* InSiAsO6 in P312, trigonal: r2SCAN+rVV10 bulk modulus 217 GPa
* LaBaSiO3N in Pnma, orthorhombic, (101) surface: r²SCAN ionization energy 3.7 eV